First-principles data

formula; symmetry; case; theory; remark; result
gallium nitride (GaN); -; +6.75% [1-100]/[11-20] shear strain; GFN1-xTB (tight binding); -; "E_strain 10.16 meV/atom; shearing stress 3.701 GPa"
diyttrium carbide electride; -; +1.5% [11-20]/[1-100] shear strain; PET-OMat-S (machine-learned potential); -; "E_strain 0.762 meV/atom; shearing stress 0.702 GPa"
FeV intermetallic; No. 221; -2% (001) biaxial strain; LDA; doubtful; E_strain 4.238 meV/atom
ordered Sc0.2In0.6Ga0.2N; No. 160; -1.5% (0001) biaxial strain; PBEsol; -; "E_strain 5.854 meV/atom; average of the two in-plane principal stresses (tension taken as positive) -4.419 GPa"
ordered Sn0.25Si0.25Ge0.5; No. 160; +1.5% (0001) biaxial strain; SevenNet-l3i5 (machine-learned potential); -; "E_strain 3.795 meV/atom; average of the two in-plane principal stresses (tension taken as positive) 1.570 GPa"
ordered Mg0.4Cd0.4Hg0.2Te; No. 44; +0.8% (100) biaxial strain; MACE-MPA-0 (machine-learned potential); -; "E_strain 0.831 meV/atom; average of the two in-plane principal stresses (tension taken as positive) 0.463 GPa"
B5P3AsSb; No. 160; +3.6% [1-100]/[0001] shear strain; PBEsol; -; "E_strain 5.997 meV/atom; shearing stress 3.936 GPa"
SbTe5; P2/m; +1% biaxial strain in the (001) plane; PET-OMAD-S (machine-learned potential); -; "E_strain 0.505 meV/atom; average of the two in-plane principal stresses (tension taken as positive) 0.196 GPa"
GaAlB2N4; Amm2; -1.5% biaxial strain in the (001) plane; r²SCAN; -; "E_strain 6.281 meV/atom; average of the two in-plane principal stresses (tension taken as positive) -7.894 GPa"
In7N2P4As; R3m; -1.5% uniaxial strain along [11-20]; r²SCAN; -; "E_strain 1.391 meV/atom; uniaxial tensile stress (negative in compression) -1.340 GPa"
zinc-blende magnesium telluride; -; [001] axis strained uniaxially by +0.8%; PBEsol; -; "E_strain 0.135 meV/atom; uniaxial tensile stress (negative in compression) 0.164 GPa"
YSc2InN4; P4/mmm; +1% biaxial strain in the (001) plane; PBEsol; -; "E_strain 2.752 meV/atom; average of the two in-plane principal stresses (tension taken as positive) 3.666 GPa"
wurtzite cadmium selenide; No. 186; [11-20] axis strained uniaxially by -2.25%; WC; -; "E_strain 2.025 meV/atom; uniaxial tensile stress (negative in compression) -0.933 GPa"
strontium titanium oxide (Sr4Ti3O10); No. 139; +1% (001) biaxial strain; r²SCAN; -; "E_strain 2.536 meV/atom; average of the two in-plane principal stresses (tension taken as positive) 3.152 GPa"
BeCd3S2Se2; R3m; +1% biaxial strain in the (10-10) plane, other dimensions held; BEEF-vdW; -; "E_strain 1.450 meV/atom; average of the two in-plane principal stresses (tension taken as positive) 1.169 GPa"
Na2TaBiO6; R3; -0.8% biaxial strain in the (0001) plane; r²SCAN; -; "E_strain 1.175 meV/atom; average of the two in-plane principal stresses (tension taken as positive) -1.914 GPa"
InGa2P2As; No. 119; +2.4% (001) biaxial strain; GFN1-xTB (tight binding); -; "E_strain 7.337 meV/atom; average of the two in-plane principal stresses (tension taken as positive) 2.014 GPa"
Pb2CdS2Se; No. 8; +1% (001) biaxial strain; SevenNet-l3i5 (machine-learned potential); -; "E_strain 0.986 meV/atom; average of the two in-plane principal stresses (tension taken as positive) 0.573 GPa"
mercury(II) molybdate (HgMoO4); No. 15; [100] axis strained uniaxially by +0.8%; PET-OMat-S (machine-learned potential); -; "E_strain 0.372 meV/atom; uniaxial tensile stress (negative in compression) 1.022 GPa"
barium copper silver oxide (Ba2Cu3AgO4); No. 12; [010] axis strained uniaxially by +1%; PBEsol; -; "E_strain 0.409 meV/atom; uniaxial tensile stress (negative in compression) 0.784 GPa"
CdSiP2; I-42d; +3.6% uniaxial strain along [110]; r²SCAN; -; "E_strain 8.384 meV/atom; uniaxial tensile stress (negative in compression) 3.417 GPa"
indium monosulfide (InS); No. 166; +4.5% [11-20]/[0001] shear strain; rVV10; -; "E_strain 1.648 meV/atom; shearing stress 0.419 GPa"
zinc-blende InP; F-43m; +2% biaxial strain in the (110) plane; PBEsol; -; "E_strain 8.012 meV/atom; average of the two in-plane principal stresses (tension taken as positive) 2.503 GPa"
AgCuMgSnTe4; No. 82; [001] axis strained uniaxially by +1%; r²SCAN; -; "E_strain 0.284 meV/atom; uniaxial tensile stress (negative in compression) 0.289 GPa"